PET-MAD-S 1.6 (machine-learned potential) gives trigonal Zn3S2Se in P3m1, #156 (+2.4% (11-20) biaxial strain, out-of-plane dimension fixed) an E(ε) − E(0) of 11.80 meV/atom and an average in-plane stress (σxx + σyy)/2 (tensile > 0) of 3.622 GPa.
MACE-MPA-0 (machine-learned potential) predicts that hexagonal CuBSi in P63/mmc, #194 has a heat of formation of 0.37 eV per atom.
Stillinger-Weber (force field) predicts that trigonal ordered Hg0.5Zn0.5Se in P3m1, #156 has an incompressibility of 59 GPa.
PBEsol predicts that trigonal Sn2CdSeTe2 in P3m1, #156 has an elastic constant C44 of 25.99 GPa, a Poisson's ratio (Voigt–Reuss–Hill average) of 0.324, a longitudinal wave speed cL in a polycrystal of 3.462 km/s, an isotropic aggregate VS of 1.765 km/s and an elastic-constant Debye temperature TD of 193.6 K.
PET-OMat-S (machine-learned potential) gives cubic TiPtAl2 in Fm-3m, #225 a longitudinal wave speed cL in a polycrystal of 4.854 km/s, an isotropic aggregate VS of 2.238 km/s and an elastic-constant Debye temperature TD of 303.1 K.
PBE predicts that trigonal Cr5Te8 in P-3m1, #164 (biaxially strained by -1% in the (0001) plane) has a cell length a of 7.813 Å, a c of 6.245 Å, a crystal density of 6.442 g/cm^3, an average nearest-neighbor distance of 2.729 Å, a shortest bond length from Cr to its first coordination sphere of 2.713 Å and a maximum first-shell Cr–neighbour separation r_max of 3.123 Å.
PBEsol gives WMo3O8 in Cmmm a density of states within about 0.4 eV of the Fermi energy of 0.310 states/eV per atom.
LDA gives 1T-SnSe2 an incompressibility of 44 GPa.
PET-OMAD-S (machine-learned potential) gives rhombohedral HfZr4CN4 in R-3m, #166 a V/N of 11.9 Å^3/atom.
PBEsol predicts that ZrO2 in P42/nmc (-1.6% biaxial strain in the (001) plane) has an E(ε) − E(0) of 10.85 meV/atom and an average in-plane stress (σxx + σyy)/2 (tensile > 0) of -9.574 GPa.
MACE-MPA-0 (machine-learned potential) predicts that BaSrRuSnO6 in I-4 has a V/N of 13.8 Å^3/atom.
PET-OMat-S (machine-learned potential) predicts that tetragonal MgCoO2 in P4/mmm, #123 has a shear modulus (VRH average) of 38.86 GPa, a Young's modulus E in the Hill approximation of 103.5 GPa, an elastic constant C11 of 220.4 GPa, an elastic constant C12 of 118.9 GPa, an elastic constant C13 of 4.57 GPa and an elastic constant C33 of 238.3 GPa.